Simulation summary

CH₂C(O)CHCC(C)CC on Ru(101̄1) by rev-vdW-DF2 (remark: this method missed its lab check) => formation energy (against CH4(g), H2O(g) and H2(g)) 8.49 eV